crystal, space group, system, theory, average DOS within approximately ±0.4 eV of the Fermi level [states/eV per atom]
Ge2SnTe4, #2, -, HSEsol, 0.319
Pd13Ag3, Amm2, -, TM, 1.409
IrAgBi2O8, #10, -, HSE06 hybrid DFT, 0.346
AuAg7, #225, "substitutional Mg impurity at the Ag site (MgAg) (next to 12 Ag), on 1 of 28 sublattice sites", HSE06 hybrid DFT, 0.243
Sc4Ir3, #166, "substitutional La impurity at the Sc site (LaSc) (7-fold site), on 1 of 16 sublattice sites", DFT (PBEsol), 0.474
Sn4Zn4Te5Se3, Cmm2, -, r²SCAN+rVV10, 0.098
BaMg2LaCo, #123, "neutral La vacancy (VLa), 30 atoms per supercell", DFT (PBEsol), 0.835
Mg2ZrPt3, #164, -, vdW-DF2, 0.494